[rSCAN] rocksalt SiC (space group Fm-3m) (remark: doubtful: it includes the strain energy of another functional's geometry): energy difference ΔE with respect to the P3m1 phase = -77.33 meV per atom
[PBE] CuPt-ordered InP0.5As0.5 (remark: doubtful: it includes the strain energy of another functional's geometry): energy difference ΔE with respect to the P3m1 phase = -1.39 meV per atom
[SCAN] zincblende Si0.5Ge0.5: energy difference ΔE with respect to the P3m1 phase = -6.84 meV per atom
[LDA] ordered ZnS0.5Se0.5 (space group R3m) (remark: doubtful: it includes the strain energy of another functional's geometry): energy difference ΔE with respect to the P3m1 phase = -3.76 meV per atom
[PW91] CoZnO2 (space group R-3m), started as R-3m (remark: not the ground state; doubtful: it includes the strain energy of another functional's geometry): energy difference ΔE with respect to the P3m1 phase = 114.7 meV per atom
[PBEsol] CuAu-ordered In0.5Ga0.5Sb (remark: doubtful: it includes the strain energy of another functional's geometry): energy difference ΔE with respect to the P3m1 phase = -15.38 meV per atom